{"formula": "C13H13NO3S", "sg": "P21", "xc": "r²SCAN+rVV10", "m_h* along b [m_e]": 7.2, "hole effective mass along the a axis [m_e]": 11}
{"formula": "ordered MgTe0.8S0.2", "sg": "P3m1", "xc": "r²SCAN+rVV10", "hole effective mass in the ab plane [m_e]": 0.93}